Calculated properties

| Formula | Symmetry | Case | Functional | Remark | Substitution energy [eV] |
|---|---|---|---|---|---|
| TaBa5N4F2 | Cm, #8 | P_N (4-fold site), 1 in every 12 substituted | r2SCAN+rVV10+SOC | doubtful: it includes the strain energy of another functional's geometry | 0.39 |
| RuIrCuAl | P4mm | Ag substituting for Cu, 1 in 8 | DFT (r2SCAN) | - | 1.17 |
| NbTa2Si3C6 | P3m1, #156 | Ge_C (site 6 of 6), 1 in every 24 substituted | SOGGA11 | - | 2.80 |
| tin disulfide (SnS2) | I41/amd, #141 | Si_Sn, 1 in every 8 substituted | DFT-PBEsol | - | -0.33 |